r2SCAN predicts that La2Au4ZnSi3 (space group P-4m2) has a magnitude of the Zn quadrupole coupling constant of 7.51 MHz and a Zn NQR frequency ν$_{NQR}$ (highest line) of 2.25 MHz.
r2SCAN gives Ni$_{8}$Ge$_{2}$As (space group Immm) a magnitude of the As quadrupole coupling constant of 28.1 MHz and an As NQR frequency ν$_{NQR}$ (highest line) of 14.1 MHz.
r2SCAN predicts that SrNiRh (space group Imma) has a magnitude of the Ni quadrupole coupling constant of 2.34 MHz, a Ni NQR frequency ν$_{NQR}$ (highest line) of 1.32 MHz, a Rh-site V$_{zz}$ of -6.73 ×10²¹ V/m² and an asymmetry parameter η of the Rh EFG tensor of 0.08.
r2SCAN+rVV10 gives RbNaGe2As2 (space group P3m1) a magnitude of the Na quadrupole coupling constant of 0.222 MHz and a Na NQR frequency ν$_{NQR}$ (highest line) of 0.111 MHz.
r2SCAN predicts that Sc$_{2}$Ni$_{2}$Ge (space group Immm) has a magnitude of the Ni quadrupole coupling constant of 21.1 MHz, a Ni NQR frequency ν$_{NQR}$ (highest line) of 10.6 MHz, a Ge-site V$_{zz}$ of 5.55 ×10²¹ V/m², an asymmetry parameter η of the Ge EFG tensor of 0.79, a magnitude of the Ge quadrupole coupling constant of 26.3 MHz and a Ge NQR frequency ν$_{NQR}$ (highest line) of 4.15 MHz.
r2SCAN gives BaNi$_{2}$Rh (space group Pmmn) a magnitude of the Ni quadrupole coupling constant of 14.8 MHz, a Ni NQR frequency ν$_{NQR}$ (highest line) of 7.86 MHz, a Rh-site V$_{zz}$ of 5.56 ×10²¹ V/m² and an asymmetry parameter η of the Rh EFG tensor of 0.61.
r2SCAN gives ScHf$_{2}$Ni$_{2}$ (space group P4/mbm) a magnitude of the Hf quadrupole coupling constant of 1076 MHz, a Hf NQR frequency ν$_{NQR}$ (highest line) of 230 MHz, a Ni-site V$_{zz}$ of 5.30 ×10²¹ V/m², an asymmetry parameter η of the Ni EFG tensor of 0.49, a magnitude of the Ni quadrupole coupling constant of 20.8 MHz and a Ni NQR frequency ν$_{NQR}$ (highest line) of 10.8 MHz.
r2SCAN gives CrAs (space group P6$_{3}$/mmc) a magnitude of the As quadrupole coupling constant of 24.3 MHz and an As NQR frequency ν$_{NQR}$ (highest line) of 12.2 MHz.
r2SCAN gives Ca$_{3}$MgIn$_{2}$ (space group Cmmm) a magnitude of the In quadrupole coupling constant of 51.5 MHz and an In NQR frequency ν$_{NQR}$ (highest line) of 8.37 MHz.
r2SCAN gives LaCo$_{6}$Ge$_{6}$ (space group P6/mmm) a magnitude of the Co quadrupole coupling constant of 20.0 MHz and a Co NQR frequency ν$_{NQR}$ (highest line) of 4.29 MHz.
r2SCAN predicts that NiTi$_{2}$Te$_{4}$ (space group C2/m) has a magnitude of the Ti quadrupole coupling constant of 9.46 MHz and a Ti NQR frequency ν$_{NQR}$ (highest line) of 1.96 MHz.
r2SCAN gives Ta$_{2}$VSb (space group Ama2) a magnitude of the Sb quadrupole coupling constant of 32.9 MHz and a Sb NQR frequency ν$_{NQR}$ (highest line) of 8.95 MHz.
r2SCAN+U predicts that ZnCo$_{2}$SbO$_{6}$ (space group P1) has a magnitude of the Sb quadrupole coupling constant of 72.1 MHz and a Sb NQR frequency ν$_{NQR}$ (highest line) of 21.2 MHz.
r2SCAN+rVV10 predicts that C13H8BrClFNO (space group P-1) has a magnitude of the N quadrupole coupling constant of 3.85 MHz, a N NQR frequency ν$_{NQR}$ (highest line) of 2.91 MHz, a Br-site V$_{zz}$ of 76.4 ×10²¹ V/m², an asymmetry parameter η of the Br EFG tensor of 0.16, a magnitude of the Br quadrupole coupling constant of 571 MHz and a Br NQR frequency ν$_{NQR}$ (highest line) of 287 MHz.
r2SCAN gives Tl$_{2}$AcReO$_{6}$ (space group C2/m) a magnitude of the Re quadrupole coupling constant of 278 MHz and a Re NQR frequency ν$_{NQR}$ (highest line) of 81.5 MHz.
r2SCAN gives Ca3Ni6Ge2 (space group Im-3m) a magnitude of the Ni quadrupole coupling constant of 12.3 MHz, a Ni NQR frequency ν$_{NQR}$ (highest line) of 6.16 MHz, a Ge-site V$_{zz}$ of 7.37 ×10²¹ V/m², an asymmetry parameter η of the Ge EFG tensor of 0.00, a magnitude of the Ge quadrupole coupling constant of 34.9 MHz and a Ge NQR frequency ν$_{NQR}$ (highest line) of 5.82 MHz.
r2SCAN gives Sc$_{2}$HfGa (space group P4/mmm) a magnitude of the Hf quadrupole coupling constant of 933 MHz, a Hf NQR frequency ν$_{NQR}$ (highest line) of 200 MHz, a Ga-site V$_{zz}$ of -4.05 ×10²¹ V/m², an asymmetry parameter η of the Ga EFG tensor of 0.00, a magnitude of the Ga quadrupole coupling constant of 16.7 MHz and a Ga NQR frequency ν$_{NQR}$ (highest line) of 8.37 MHz.
r2SCAN+rVV10 gives C12H13NO4S (space group P-1) a magnitude of the S quadrupole coupling constant of 3.71 MHz and a S NQR frequency ν$_{NQR}$ (highest line) of 1.90 MHz.
r2SCAN+U predicts that Ca2NpMoO6 (space group P21/c) has a magnitude of the Mo quadrupole coupling constant of 0.754 MHz and a Mo NQR frequency ν$_{NQR}$ (highest line) of 0.212 MHz.
r2SCAN gives LaPd$_{4}$In$_{6}$ (space group I$\bar{4}$2m) a magnitude of the Pd quadrupole coupling constant of 65.2 MHz and a Pd NQR frequency ν$_{NQR}$ (highest line) of 18.3 MHz.
r2SCAN+rVV10 gives Cs$_{4}$Ru$_{2}$OCl$_{10}$ (space group Pbca) a magnitude of the O quadrupole coupling constant of 0.509 MHz and an O NQR frequency ν$_{NQR}$ (highest line) of 0.151 MHz.
r2SCAN predicts that Hf$_{2}$GeSb (space group P6$_{3}$/mmc) has a magnitude of the Ge quadrupole coupling constant of 10.5 MHz, a Ge NQR frequency ν$_{NQR}$ (highest line) of 1.76 MHz, a Sb-site V$_{zz}$ of -2.51 ×10²¹ V/m², an asymmetry parameter η of the Sb EFG tensor of 0.00, a magnitude of the Sb quadrupole coupling constant of 32.9 MHz and a Sb NQR frequency ν$_{NQR}$ (highest line) of 9.87 MHz.
r2SCAN predicts that TaVW3 (space group Cmcm) has a magnitude of the V quadrupole coupling constant of 0.932 MHz and a V NQR frequency ν$_{NQR}$ (highest line) of 0.199 MHz.
r2SCAN predicts that ScTaRu (space group I4/mmm) has a magnitude of the Ta quadrupole coupling constant of 353 MHz, a Ta NQR frequency ν$_{NQR}$ (highest line) of 75.7 MHz, a Ru-site V$_{zz}$ of -0.93 ×10²¹ V/m², an asymmetry parameter η of the Ru EFG tensor of 0.00, a magnitude of the Ru quadrupole coupling constant of 10.4 MHz and a Ru NQR frequency ν$_{NQR}$ (highest line) of 3.12 MHz.
r2SCAN predicts that CaPdPt$_{2}$Si$_{2}$ (space group P$\bar{3}$m1) has a magnitude of the Pd quadrupole coupling constant of 41.6 MHz, a Pd NQR frequency ν$_{NQR}$ (highest line) of 12.5 MHz, a Si-site V$_{zz}$ of 4.20 ×10²¹ V/m² and an asymmetry parameter η of the Si EFG tensor of 0.00.
r2SCAN gives Sr2LaRh4Sb3 (space group P-4m2) a magnitude of the La quadrupole coupling constant of 121 MHz and a La NQR frequency ν$_{NQR}$ (highest line) of 26.0 MHz.
r2SCAN gives Na$_{3}$Li$_{2}$IO$_{6}$ (space group C2/m) a magnitude of the I quadrupole coupling constant of 48.3 MHz and an I NQR frequency ν$_{NQR}$ (highest line) of 14.5 MHz.
r2SCAN+U gives BaCo(CO$_{3}$)F$_{2}$ (space group P6$_{3}$) a magnitude of the O quadrupole coupling constant of 7.10 MHz and an O NQR frequency ν$_{NQR}$ (highest line) of 2.01 MHz.
r2SCAN predicts that MoRu$_{3}$ (space group P6$_{3}$/mmc) has a magnitude of the Ru quadrupole coupling constant of 21.0 MHz and a Ru NQR frequency ν$_{NQR}$ (highest line) of 6.20 MHz.
r2SCAN gives CaIn$_{2}$TiO$_{6}$ (space group R3) a magnitude of the Ti quadrupole coupling constant of 9.40 MHz and a Ti NQR frequency ν$_{NQR}$ (highest line) of 2.01 MHz.
r2SCAN+rVV10 predicts that Na2MgBr4 (space group Cmmm) has a magnitude of the Mg quadrupole coupling constant of 1.32 MHz and a Mg NQR frequency ν$_{NQR}$ (highest line) of 0.368 MHz.
r2SCAN predicts that ScHf$_{6}$Zr (space group Amm2) has a magnitude of the Zr quadrupole coupling constant of 28.8 MHz and a Zr NQR frequency ν$_{NQR}$ (highest line) of 8.58 MHz.